Computed values

GGA-PBEsol predicts that AlGaIn₂SbAs₃ in Pmm2 (-1% strain applied along the [010] axis) has a strain-induced change in total energy of 0.766 meV/atom and a σ (uniaxial, tension positive) of -0.825 GPa.
LDA gives BiYTe₂ in P3m1 (+3.6% shear, axes [11̄00] and [0001]) (remark: doubtful) a DOS within ~0.4 eV of EF of 0.495 states/eV per atom.